antiparallel bilayer of BN in Ab Cb stacking, anion positions in capital letters, lowest atomic plane first | DFT (LDA) (remark: not checked against measurements) | energy relative to Ab Ba stacking: 2.67 meV per unit cell | perpendicular distance between facing atomic planes of neighbouring layers: 3.261 Å | interlayer shear mode (SM) frequency for rigid layers: 29.5 cm⁻¹ | rigid-layer breathing mode frequency: 79.5 cm⁻¹